Computed values

C (Fd-3m), B on C's site next to B on C's site, charge -1, spin 1/2, about D3d symmetry, nucleus: C with 4 C at 1.54 Å, 4.95 Å from the atom with the most spin, mean of 6 alike | DD-PBE0 on HSE06 geometries | isotropic ¹³C hyperfine coupling a: 1.72 MHz | axial ¹³C hyperfine coupling b (A∥ = a + 2b): 0.55 MHz | net spin on the atom (in its Voronoi cell): 0.003 electrons